Simulation summary

At the HSE06 hybrid DFT level, the (10-10) surface of wurtzite InN [P63mc] (12.3 Å film) shows an electron affinity of 4.79 eV. Experimentally, InN (P63mc) has an electron affinity of 5.8 eV.